- dissociation of adsorbed RhCl(PF3)2 into adsorbed Rh(PF3)2 and Cl on Al-precovered Rh(211) (5.6 Al atoms per nm²), 1.78 nm² cell: optB88-vdW//rev-vdW-DF2 (remark: the same calculation in rev-vdW-DF2 missed its lab check on clean surfaces' barriers; the clean surface's value is doubtful) coverage-induced shift of the transition-state energy from its clean-surface value, both relative to the gas phase 0.26 eV
- reaction Ir(EtCp)(chd)* → Ir(cyclo[C(CHCH3)CHCHCHCH])(chd)* + H* on Ir(211) precovered with 1.6 (EtCp) per nm², 1.82 nm² cell, chd: 1,3-cyclohexadiene: r²SCAN+rVV10//rev-vdW-DF2 (remark: the same calculation in rev-vdW-DF2 missed its lab check on clean surfaces' barriers; it binds differently on the clean surface; the clean surface's value is doubtful) coverage-induced shift of the transition-state energy from its clean-surface value, both relative to the gas phase 2.52 eV
- dissociation of adsorbed RuOF4 into adsorbed RuF4 and O on F-precovered Ru(0001) (11.8 F atoms per nm²), 1.02 nm² cell: optB88-vdW//rev-vdW-DF2 (remark: the same calculation in rev-vdW-DF2 missed its lab check on clean surfaces' barriers; it binds differently on the clean surface) coverage-induced shift of the transition-state energy from its clean-surface value, both relative to the gas phase 5.56 eV
- MoCl$_4$* + Si* → MoCl$_3$* + SiCl* on Mo(321) (5.4 Si/nm² precoverage), 1.11 nm² cell: optB88-vdW//rev-vdW-DF2 (remark: the same calculation in rev-vdW-DF2 missed its lab check on clean surfaces' barriers) coverage-induced shift of the transition-state energy from its clean-surface value, both relative to the gas phase 2.15 eV
- TaF$_5$* + H* → TaF$_4$* + HF* at the Al-terminated (110) facet of Al$_3$Ta with 17.2 H per nm² already preadsorbed, 1.4 nm² cell: RPBE//rev-vdW-DF2 (remark: the barrier may be too high, as the path starts above the reactants' lowest state; the surface itself rearranges; the layer rearranges into a higher form than its reference, and a lower one may exist; the search may have missed a lower arrangement of the layer; may include a further rebuilding of the surface; only an estimate, as no saddle converged; it binds differently on the clean surface) coverage-induced shift of the transition-state energy from its clean-surface value, both relative to the gas phase 2.84 eV
- reaction Si2H6* → 2 SiH3* on Si-terminated tetragonal MoSi2(112) precovered with 3.6 (Cp) per nm², 1.65 nm² cell: r²SCAN+rVV10//rev-vdW-DF2 (remark: the same calculation in rev-vdW-DF2 missed its lab check on clean surfaces' barriers; the barrier may be too high, as the path starts above the reactants' lowest state; the layer rearranges into a higher form than its reference, and a lower one may exist; the search may have missed a lower arrangement of the layer; the clean surface's cell may differ in width) coverage-induced shift of the transition-state energy from its clean-surface value, both relative to the gas phase 1.10 eV